{"compound": "Ga2SiO3", "space_group": "P63/mmc, no. 194", "system": "no spin", "method": "r2SCAN meta-GGA", "density [g/cm³]": 3.45, "cohesive energy [eV/atom]": 5.07}
{"compound": "Mn3WO6", "space_group": "R-3, no. 148", "method": "r²SCAN+U", "density [g/cm³]": 6.18, "energy above competing phases [meV/atom]": 14}
{"compound": "RuV2O7", "space_group": "Pnna, no. 52", "method": "r²SCAN+rVV10", "density [g/cm³]": 5.11, "energy above competing phases [meV/atom]": 68, "cohesive energy [eV/atom]": 5.71, "states at Fermi level [per eV per atom]": 0.10}
{"compound": "CoFe3V2O10", "space_group": "P21/c, no. 14", "method": "r²SCAN+U", "density [g/cm³]": 4.14, "energy above competing phases [meV/atom]": 35}
{"compound": "Ni3HfO5", "space_group": "P21/c, no. 14", "method": "r²SCAN+U", "density [g/cm³]": 7.55, "energy above competing phases [meV/atom]": 54}
{"compound": "TiGeMoO6", "space_group": "Pmn21, no. 31", "method": "r²SCAN+U", "density [g/cm³]": 5.55, "energy above competing phases [meV/atom]": 31}
{"compound": "YWB4", "space_group": "Cmmm, no. 65", "method": "r2SCAN meta-GGA", "density [g/cm³]": 8.24, "energy above competing phases [meV/atom]": 7, "cohesive energy [eV/atom]": 6.77, "states at Fermi level [per eV per atom]": 0.05}
{"compound": "Mn7Os2Ir2Ga", "space_group": "I-4m2, no. 119", "method": "SCAN", "density [g/cm³]": 12.72, "states at Fermi level [per eV per atom]": 0.55}
{"compound": "TiTa4Se6S2", "space_group": "P63/mmc, no. 194", "method": "r²SCAN+rVV10", "density [g/cm³]": 8.28, "cohesive energy [eV/atom]": 5.80, "states at Fermi level [per eV per atom]": 0.395}
{"compound": "La2NbO4", "space_group": "P4/mmm", "method": "r2SCAN meta-GGA", "density [g/cm³]": 6.56, "energy above competing phases [meV/atom]": 141, "cohesive energy [eV/atom]": 6.83, "states at Fermi level [per eV per atom]": 0.23}
{"compound": "BaCaPd2O5", "space_group": "P21212, no. 18", "method": "r2SCAN meta-GGA", "density [g/cm³]": 5.69, "cohesive energy [eV/atom]": 4.65}
{"compound": "Ba2Pd6InB", "space_group": "Fm-3m, no. 225", "method": "r2SCAN meta-GGA", "density [g/cm³]": 7.98, "energy above competing phases [meV/atom]": 179, "cohesive energy [eV/atom]": 4.15, "states at Fermi level [per eV per atom]": 0.46}
{"compound": "CoPd5Ge2Si", "space_group": "Amm2, no. 38", "method": "r2SCAN meta-GGA", "density [g/cm³]": 9.76, "energy above competing phases [meV/atom]": 71, "cohesive energy [eV/atom]": 4.64, "states at Fermi level [per eV per atom]": 0.14}
{"compound": "ZnSeF6", "space_group": "P-31c, no. 163", "method": "r²SCAN+rVV10", "density [g/cm³]": 3.88, "energy above competing phases [meV/atom]": 13, "cohesive energy [eV/atom]": 3.33}
{"compound": "Zn4P2S", "space_group": "P42/nmc", "method": "r²SCAN+rVV10", "density [g/cm³]": 4.60, "energy above competing phases [meV/atom]": 26, "cohesive energy [eV/atom]": 2.85}
{"compound": "PdTi2S4", "space_group": "C2/m, no. 12", "method": "r²SCAN+rVV10", "density [g/cm³]": 4.56, "cohesive energy [eV/atom]": 5.13, "states at Fermi level [per eV per atom]": 0.219}
{"compound": "ZrRh2Pt", "space_group": "P4/mmm, no. 123", "method": "r2SCAN meta-GGA", "density [g/cm³]": 13.20, "energy above competing phases [meV/atom]": -10, "cohesive energy [eV/atom]": 6.47, "states at Fermi level [per eV per atom]": 0.62}
{"compound": "FeSbAs", "space_group": "Pmn21, no. 31", "method": "r2SCAN meta-GGA", "density [g/cm³]": 7.57, "energy above competing phases [meV/atom]": 64, "states at Fermi level [per eV per atom]": 0.25}
{"compound": "Li5Cu3Mn4O12", "space_group": "C2/m, no. 12", "method": "r²SCAN+U", "density [g/cm³]": 4.78, "energy above competing phases [meV/atom]": -2}
{"compound": "Y3MnO6", "space_group": "P2/c, no. 13", "method": "r²SCAN+U", "density [g/cm³]": 5.29, "energy above competing phases [meV/atom]": 36}
{"compound": "AlSnTaO6", "space_group": "P2, no. 3", "method": "r²SCAN+rVV10", "density [g/cm³]": 7.35, "energy above competing phases [meV/atom]": 34, "cohesive energy [eV/atom]": 6.42}
{"compound": "cubic antiperovskite Mn3CuN", "method": "r2SCAN meta-GGA", "density [g/cm³]": 6.60, "energy above competing phases [meV/atom]": 24, "cohesive energy [eV/atom]": 4.00, "states at Fermi level [per eV per atom]": 0.29}
{"compound": "CaY2H6", "space_group": "Immm, no. 71", "method": "r²SCANh", "density [g/cm³]": 3.41, "energy above competing phases [meV/atom]": 22}
{"compound": "Mn2ZrO6", "space_group": "P42/mnm, no. 136", "method": "r2SCAN meta-GGA", "density [g/cm³]": 5.29, "energy above competing phases [meV/atom]": 93, "cohesive energy [eV/atom]": 5.74}